DFT results

When the reaction [C2H2N3]* + HfCl4 → Cl* + [C2H2N3]HfCl3* at a full inhibitor layer of 1,2,4-triazole (bound by triazole + OH* → C2H2N3* + H2O; 4.2 per nm²) on a-HfO₂ with a surface OH coverage of 6.7 per nm² (1.19 nm² cell, gas at 10 Pa) is calculated with transition-state theory on rev-vdW-DF2//r2SCAN+rVV10 (remark: not checked against measurements; from a constrained structure, not a true saddle; one patch of a glass that a learned potential made; the product can fall back, so it assumes a further step that takes 1 s; with estimated vibrations), the log10(net TOF / s⁻¹) at 150 °C, without competing reactions is -0.5, the log10(net TOF / s⁻¹) at 250 °C, without competing reactions is -2.4 and the log10(net TOF / s⁻¹) at 350 °C, without competing reactions is -4.1.